DFT results

Within r2SCAN, Ta₅VFe₄ (No. 123) is found to have a colour CIELAB (L*) of 79, a colour CIELAB (a*) of 2, a colour CIELAB (b*) of 0.00 and a colour CIELAB (C*) of 2.